Computed values

Calculations on Ca migration by the interstitial mechanism in SiC (4H, charge +2) with HSE06 hybrid DFT (remark: this method missed its lab check) yield a migration barrier in the (0 0 1) plane of 2.74 eV. Calculations on interstitial Cu diffusion in bixbyite Sc2O3 (space group Ia-3) (charge state +2, unpaired electrons: 1) with HSE06 hybrid DFT yield a 3D migration barrier of 0.79 eV. With r2SCAN meta-GGA, we obtain for interstitial Hf diffusion in GaN (charge state +4) (remark: In r2SCAN a form with the displaced host atom further from the guest, or the host further rearranged, lies up to 0.2 eV below the lowest compact form; this method missed its lab check) a migration barrier in the (0 0 1) plane of 1.62 eV. With HSE06 on a learned potential's paths, we obtain for O vacancy diffusion in α-Fe2O3 (ion charge: -2, path: the easiest) an activation energy for migration of 1.36 eV. With HSE06 hybrid DFT, we obtain for Ge migration by the interstitial mechanism in Si3N4 (space group P63/m) (β-phase, charge 0) an E_mig along [0 0 1] of 0.09 eV. With CCSD(T) embedded in RPA+, we obtain for interstitial C diffusion in θ-Al2O3 (charge state -2) (remark: this method missed its lab check) a migration energy E_m parallel to [0 1 0] of 1.28 eV. Calculations on interstitial Fe diffusion in orthorhombic YF3 (space group Pnma) (charge state 0, unpaired electrons: 2) with HSE06 hybrid DFT (remark: The lowest form's or the saddle's largest moves, in the smaller cell and then in HSE06, add up to over 0.8 Å, so HSE06's value is less sure) yield an E_mig along [0 1 0] of 0.28 eV. With HSE06 hybrid DFT, we obtain for vacancy-mediated Al diffusion on the Zn sublattice in ZnSe (charge state -1) a 3D migration barrier of 1.52 eV and a highest transition-state energy among solute hops of 1.52 eV. Calculations on Ti migration by the interstitial mechanism in In2O3 (space group Ia-3) (bixbyite, charge +4) with r2SCAN meta-GGA (remark: In r2SCAN a form with the displaced host atom further from the guest, or the host further rearranged, lies up to 0.2 eV below the lowest compact form) yield a 3D migration barrier of 1.29 eV. With RPA+ on HSE06's orbitals, we obtain for N migration by the vacancy mechanism in Ga2O3 (β-phase, on O's site, paired with a vacancy of O, charge +1) (remark: this method missed its lab check) a migration energy E_m parallel to [0 1 0] of 2.36 eV. Calculations on C migration by the vacancy mechanism in MgO (space group Fm-3m) (rock-salt, on O's site, paired with a vacancy of O, charge 0, unpaired electrons: 2) with r2SCAN meta-GGA (remark: If the spin changes on the way, to 0 unpaired electrons, the barrier in r2SCAN could be as low as 3.45 eV; If the spin changes on the way, to 0 unpaired electrons, the barrier in HSE06 could be as low as 3.22 eV) yield a 3D migration barrier of 3.98 eV and a highest transition-state energy among solute hops of 3.19 eV. Calculations on interstitial Ca diffusion in hexagonal BN (space group P6_3/mmc) (charge state +2) with r2SCAN meta-GGA yield a migration barrier in the (0 0 1) plane of 0.40 eV. Calculations on interstitial Ge diffusion in diamond-cubic C (space group Fd-3m) (charge state 0, unpaired electrons: 2) with HSE06 hybrid DFT (remark: If the spin changes on the way, to 0 unpaired electrons, the barrier in r2SCAN could be as low as 7.22 eV, or lower if opposite spins part; If the spin changes on the way, to 0 unpaired electrons, the barrier in HSE06 could be as low as 7.20 eV, or lower if opposite spins part) yield a 3D migration barrier of 7.91 eV. Calculations on interstitial C diffusion in garnet Y3Al5O12 (charge state +4) with r2SCAN meta-GGA (remark: this method missed its lab check) yield a 3D migration barrier of 2.13 eV. Calculations on interstitial Zn diffusion in AlAs (charge state +2) with r2SCAN meta-GGA yield a 3D migration barrier of 0.59 eV. With r2SCAN on a learned potential's paths, we obtain for Ca vacancy diffusion in CaHgSn (space group P6_3mc) (path: the easiest) an activation energy for migration of 1.56 eV.